Ga4GeSe7 (space group Pc); r2SCAN+rVV10; E(VB) − E(VB−1): 0.00 eV